Calculated properties

cubic Y2O3 (Ia-3), vacancy of Y, charge +1, spin 1, on the Y site with 6 O at a mean 2.28 Å, about C1 symmetry, nucleus: O with 1 O at 1.32 Å and 2 Y at 2.58 to 2.62 Å, 3.84 Å from the atom with the most spin, mean of 2 alike
functional: r²SCAN on HSE06 geometries
remark: the state is in doubt; the sign means little, as η is near 1
electric quadrupole interaction constant eQV_zz/h of O-17: 14.7 MHz

anatase-type TiO2 containing 2 interstitial H and 1 Ti-site Ba for every 8 formula units, lowest arrangement found, stress-free, space group Cm, the ideal anatase cell's axes a ≤ b
functional: PBEsol on r²SCAN+rVV10 geometries
remark: not checked against measurements
average a-axis dynamical effective charge of titanium: 6.07 e
mean Born charge of titanium in the b direction: 6.10 e
mean Ti Born charge Z* parallel to the c axis: 5.61 e
average a-axis dynamical effective charge of barium: 2.61 e
mean Born charge of barium in the b direction: 2.54 e
mean Ba Born charge Z* parallel to the c axis: 3.20 e

Al(CH3CH(CH2)CH3)Cl2(ad) dissociation to Al(CH3CH(CH2)CH3)Cl(ad) + Cl(ad) over RuAl(100) (Al termination)
functional: rev-vdW-DF2
remark: this method missed its lab check
barrier height from the adsorbed reactant to the transition state: 0.51 eV
energy of the activated complex relative to the reactant in the gas phase: -1.85 eV

Mo (110), bare, reaction Ru(tmm)(CO)3 → Ru(tmm)(CO)2* + CO* (Ru(tmm)(CO)3 = tricarbonyl(trimethylenemethane)ruthenium) at a full inhibitor layer of acetylacetone (enol) (bound by Hacac → C5H7O2* + ½ H2; 3.3 per nm²), less one molecule per cell,, 1.54 nm² cell, gas at 10 Pa
functional: transition-state theory on optB88-vdW//r²SCAN+rVV10
remark: not checked against measurements; from a constrained structure, not a true saddle; the top may be a constrained point on the way into the layer; with estimated vibrations
Arrhenius E_a of the reaction from the adsorbed state at 250 °C: 1.01 eV
log10 of the first-order rate constant for reaction of the adsorbed species, in s⁻¹, at 250 °C: 3.7
decadic logarithm of the reverse reaction rate constant, k in s⁻¹, at 250 °C: 1.8
log10(r_fwd / s⁻¹) per site at 250 °C, reverse reaction neglected: -3.5

dissociative electron attachment to gas-phase AsHCl2 yielding Cl⁻ and AsHCl
functional: CCSD(T)//ωB97X-D3(BJ)
remark: not checked against measurements
thermochemical threshold E_th(0 K): -0.41 eV

Si dangling bond (backed by three Si) near the interface of HfO2/SiO2 on Si(001) (model 2), 0.6 Å into the Si from interface 1, the upper (001) face of Si against SiO2, total charge 0, reaction: Si• + H2 → Si-H + H
functional: r²SCAN+rVV10
remark: one path at one site in one model; the same calculation in HSE06 missed its lab check
forward activation energy: 1.16 eV

gas-phase reaction e + Ir(SiH3)(CO)3 → SiH3⁺ + Ir(CO)3 + 2e
functional: B2GP-PLYP-D3(BJ)//ωB97X-D3(BJ)
remark: not checked against measurements
thermochemical threshold E_th(0 K): 11.26 eV

β-Si3N4 (P63/m, #176), Pt-for-Si substitution, charge +1, spin 1/2, about Cs symmetry, nucleus: N with 2 Si at 1.72 to 1.74 Å and 1 Pt at 1.96 Å, 1.96 Å from the atom with the most spin, mean of 2 alike
functional: DD-PBE0 on HSE06 geometries
isotropic hyperfine parameter A_iso of ¹⁴N: 3.73 MHz
¹⁴N dipolar HFCC A_dip (A∥ = A_iso + 2A_dip): 8.45 MHz
¹⁴N nuclear quadrupole coupling constant: 3.81 MHz
spin-up minus spin-down electron count in the atom's Voronoi cell: 0.137 electrons

amorphous InGaZnO_x (In/Ga/Zn molar ratio 3/1/2), Zn atom (bonded to 5 O; to 6 O without the defect; 2.54 Å from the defect) at an O vacancy (charge +2; the missing O was bonded to 1 In and 3 Zn; nearest metals Zn at 2.2 Å, In at 2.3 Å, Zn at 2.5 Å, Zn at 2.5 Å and Zn at 3.4 Å)
functional: HSE06 on r²SCAN geometries
remark: such values missed their lab check; a learned potential made the glass
⁶⁷Zn quadrupole coupling constant (C_Q): 27.5 MHz

cubic Ir (Fm-3m, #225), free-standing [111] nanowire (d = 0.92 nm), 31 atoms per repeat, 300 K, current along the wire, by projection on atomic spheres
functional: r²SCAN
remark: a lower magnetic state may have been missed; magnetic here, unlike the bulk, perhaps spuriously; functionals differ widely on its moments
fraction of the ballistic conductance carried by undercoordinated atoms: 81.0 %

the gas-phase dissociative ionization e⁻ + Ta(NtBu)H → TaH⁺ + NtBu + 2 e⁻
functional: CCSD(T)//ωB97X-D3(BJ)
remark: not checked against measurements; a large triples correction; a ground state's spin is unsure; lacks the spin-orbit correction
thermochemical threshold E_th(0 K): 13.44 eV

the reaction BH* → B* + H* on Rh(211)
functional: harmonic transition-state theory on r²SCAN+rVV10//rev-vdW-DF2
remark: the same calculation in rev-vdW-DF2 missed its lab check on barriers; no saddle was found on the path; the slab's lower magnetic state isn't used
log₁₀(k_−1/s⁻¹), reverse step, per site with θ = 1 for each reacting adsorbate, T = 300 °C: 10.2

Ti(N(CH3)2)2Cp adsorbed on Si-terminated C54-TiSi2(111)
functional: r²SCAN+rVV10//rev-vdW-DF2
remark: the same calculation in rev-vdW-DF2 missed its lab check
ΔE_form (ref. Ti(s), CH4(g), NH3(g), H2(g)): 7.16 eV

gas-phase reaction Te(NEt2)2 → Te(NHEt)(NEt2) + C2H4
functional: CCSD(T)//PBE0-D3(BJ)
remark: not checked against measurements
enthalpy of activation at 298 K (one step): 256.6 kJ mol⁻¹

gas-phase dissociative electron attachment e⁻ + Ni(EtCp)F → NiF⁻ + EtCp
functional: ωB97M-V//ωB97X-D3(BJ)
remark: not checked against measurements; a ground state's spin is unsure; an electronic state is unsure
thermochemical threshold E_th(0 K): 2.08 eV

fluorinated w-ZnO(10-10) (11.9 F/nm²), reaction Zn* + PMe3(g) → Zn(PMe3)* at a top Zn atom (originally bonded to 4 F and 1 O), 1.34 nm² cell
functional: rev-vdW-DF2//r²SCAN+rVV10
remark: not checked against measurements; a state may be metastable; the surface is metastable, as it has a lower form
reaction energy of the ligand's uptake: -1.10 eV